{"compound": "monoclinic HfO2", "space_group": "P21/c", "system": "vacancy on O's site, threefold O site, neutral", "method": "DFT (PBEsol)", "remark": "a lower structure may have been missed; this charge state may not be the stable one", "minimum vacancy-to-hafnium distance d_min [angstrom]": 1.98, "Hf-to-vacancy distance d(Hf–vac) for the 2nd closest Hf atom [angstrom]": 2.02, "distance from the vacancy to the 3rd nearest Hf atom [angstrom]": 2.13, "minimum vacancy-to-oxygen distance d_min [angstrom]": 2.46, "O-to-vacancy distance d(O–vac) for the 2nd closest O atom [angstrom]": 2.52}